DFT results

LAK predicts that InB4P5 (space group Cm) has a calculated smallest direct gap of 0.319 eV.